ωB97M-V/SMD//B3LYP-D4 run on aqueous Si-Cl bond breaking on post-halogen-etch Si (Si(SiH3)3-Cl cluster) with H3PO4 as the attacking species, associative attack at 1 molar etchant, with 3 more water molecules included explicitly (remark: this method missed its lab check; rough, as its top isn't a saddle) finished: Gibbs free energy barrier at 25 °C (largest rise from the reactants or any preceding minimum) = 69.9 kJ/mol, log₁₀(k_TST/s⁻¹) per bond (25 °C, [etchant] = 1 M) = 0.6, log_10 of the per-bond second-order Eyring rate constant (M⁻¹ s⁻¹) at 25 °C in the dilute limit = 0.6
ωB97M-V/SMD//B3LYP-D4 run on breaking of the P–F bond in aqueous [PH(O)2-F]⁻ by the OH⁻ ion, 3 more waters included explicitly, 1 mol dm⁻³ etchant, proceeds directly with no adduct (remark: this method missed its lab check; continuum solvation is poor at so high a charge) finished: Gibbs free energy barrier at 25 °C (largest rise from the reactants or any preceding minimum) = 81.5 kJ/mol, log₁₀(k_TST/s⁻¹) per bond (25 °C, [etchant] = 1 M) = -1.5, log_10 of the per-bond second-order Eyring rate constant (M⁻¹ s⁻¹) at 25 °C in the dilute limit = -1.5
ωB97M-V/SMD//B3LYP-D4 run on the aqueous cleavage of the Si-O bond of Si(OH)2F-OSiH3 (a cluster model of SiO2) by HCl, 3 further explicit waters, etchant at 1 mol/L, its parts already together, an alternative to the lowest path found, associative path (remark: this method missed its lab check) finished: Gibbs free energy barrier at 25 °C (largest rise from the reactants or any preceding minimum) = 87.9 kJ/mol
PBE0-D3(BJ)/SMD//B3LYP-D4 run on Ga-N bond breaking by HCl(aq) in GaN modeled as a Ga(OH)2(H2O)-NHGa(OH)2(H2O) cluster, 3 more waters included explicitly, 1 mol dm⁻³ etchant with its components already associated, metal first takes up the new ligand (remark: this method missed its lab check; the metal has fewer neighbors than in many solids, so may react far more easily than its film; the metal may hold too few waters; ωB97M-V's barriers on metals are below measured ones; forms with a further bridge, which can be much lower, were left out) finished: Gibbs free energy barrier at 25 °C (largest rise from the reactants or any preceding minimum) = 60.7 kJ/mol, lg(k/s⁻¹) per bond from Eyring theory at 25 °C and c(preassociated etchant) = 1 mol/L = 2.2
LC-ωPBE-D3(BJ)/SMD//B3LYP-D4 run on In(OH)2(H2O)–NH2 + H3O⁺(aq) (In–N acid hydrolysis, InN cluster model), 3 extra explicit H2O, [etchant] = 1 M, hydrolysis pathway (remark: this method missed its lab check; the metal has fewer neighbors than in many solids, so may react far more easily than its film; the metal may hold too few waters; ωB97M-V's barriers on metals are below measured ones) finished: Gibbs free energy barrier at 25 °C (largest rise from the reactants or any preceding minimum) = 54.4 kJ/mol, log₁₀(k_TST/s⁻¹) per bond (25 °C, [etchant] = 1 M) = 3.3
r²SCAN-D4/SMD//B3LYP-D4 run on H3PO4-assisted water attack on BF2–OSi(OH)3 with B–O bond rupture in the aqueous phase (molecular model of borosilicate glass), associative attack at 1 molar etchant, with 3 more water molecules included explicitly (remark: this method missed its lab check) finished: ΔG‡(25 °C, largest rise from reactants or any earlier minimum, incl. off-path) = 42.1 kJ/mol, log₁₀(k_TST/s⁻¹) per bond (25 °C, [etchant] = 1 M) = 5.4
LC-ωPBE-D3(BJ)/SMD//B3LYP-D4 run on the aqueous oxidation of the Si-H bond of Si(GeH3)2(OH)-H (a cluster model of SiGe) by HO2⁻, 3 further explicit waters, etchant at 1 mol/L, multistep oxidation (remark: this method missed its lab check) finished: Gibbs free energy barrier at 25 °C (largest rise from the reactants or any preceding minimum) = 94.5 kJ/mol, log₁₀(k_TST/s⁻¹) per bond (25 °C, [etchant] = 1 M) = -3.8
ωB97M-V/SMD//B3LYP-D4 run on aqueous reaction Si(OSiH3)2(OH)-NHSiH3 + H2O (Si-N bond cleavage, silicon oxynitride cluster model), associative reaction in pure water with 3 more waters included explicitly (remark: this method missed its lab check; ωB97M-V's Si-N barriers are far below those from measured etch rates) finished: Gibbs free energy barrier at 25 °C (largest rise from the reactants or any preceding minimum) = 83.1 kJ/mol, log10(k_Eyring/s⁻¹) per bond at 25 °C in pure water = -1.8
r²SCAN-D4/SMD//B3LYP-D4 run on scission by aqueous HF2⁻ of the Zr–N bond in a Zr(OH)3-NHZr(OH)3 cluster modeling the oxidized surface of zirconium nitride, 3 extra explicit H2O, [etchant] = 1 M, incoming ligand coordinates to the metal first (remark: this method missed its lab check; rough, as its top isn't a saddle; the metal has fewer neighbors than in many solids, so may react far more easily than its film; the metal may hold too few waters; ωB97M-V's barriers on metals are below measured ones; forms with a further bridge, which can be much lower, were left out) finished: Gibbs free energy barrier at 25 °C (largest rise from the reactants or any preceding minimum) = 62.3 kJ/mol, log₁₀(k_TST/s⁻¹) per bond (25 °C, [etchant] = 1 M) = 1.9
LC-ωPBE-D3(BJ)/SMD//B3LYP-D4 run on the aqueous cleavage of the Si-H bond of Si(OSiH3)2(SiH3)-H (a cluster model of silicon's native oxide) by HF2⁻, 3 further explicit waters, etchant at 1 mol/L, an alternative to the lowest path found, associative path (remark: this method missed its lab check; rough, as a constrained structure stands in for a saddle) finished: Gibbs free energy barrier at 25 °C (largest rise from the reactants or any preceding minimum) = 100.2 kJ/mol
LC-ωPBE-D3(BJ)/SMD//B3LYP-D4 run on the aqueous cleavage of the B-O bond of B(OH)2-OSi(OH)3 (a cluster model of borosilicate glass) by OH⁻ with N(CH3)4⁺, 3 further explicit waters, etchant at 1 mol/L, its parts already together, associative path (remark: this method missed its lab check) finished: Gibbs free energy barrier at 25 °C (largest rise from the reactants or any preceding minimum) = 38.1 kJ/mol, lg(k/s⁻¹) per bond from Eyring theory at 25 °C and c(preassociated etchant) = 1 mol/L = 6.1
ωB97M-V/SMD//B3LYP-D4 run on the aqueous cleavage of the Si-O bond of Si(OH)3-OSi(OH)3 (a cluster model of SiO2) by H3PO4, 3 further explicit waters, etchant at 1 mol/L, an alternative to the lowest path found, associative path (remark: this method missed its lab check) finished: Gibbs free energy barrier at 25 °C (largest rise from the reactants or any preceding minimum) = 77.4 kJ/mol